DFT results

β-gallium oxide, tellurium atom occupying an oxygen lattice site, charge +1, spin 1/2, on the O site with 3 Ga at a mean 1.91 Å, about Cs symmetry, nucleus: Ga with 4 O at 1.82 to 1.89 Å, 3.12 Å from the atom with the most spin, mean of 2 alike by r2SCAN on HSE06 geometries (remark: this charge is never the stable one; the isotropic part lacks core polarization; in a test radical the isotropic part was over 25% off the all-electron value) → isotropic hf interaction constant a of ⁶⁹Ga -30.8 MHz, ⁶⁹Ga anisotropic hyperfine parameter b (A∥ = a + 2b) 0.89 MHz
gallium nitride, manganese-phosphorus pair (Mn_{Ga}–P_{N}), charge 0, spin 2, about C3v symmetry, nucleus: Ga with 4 N at 1.94 to 2.01 Å, 4.65 Å from the atom with the most spin by HSE (remark: the isotropic part lacks core polarization) → isotropic hf interaction constant a of ⁶⁹Ga 4.25 MHz, ⁶⁹Ga anisotropic hyperfine parameter b (A∥ = a + 2b) 0.30 MHz